Formula  Symmetry  Case  Functional  Remark  Calculated energy gap [eV]
CuAuBi2Te6  Cm, no. 8  uniaxial [001] strain of +0.8%  PBEsol  doubtful: the gap is so narrow that the bands may be crossed or inverted  0.12
Hf2Si  I4/mcm, no. 140  uniaxial [100] strain of +1.5%  r2SCAN  -  0.00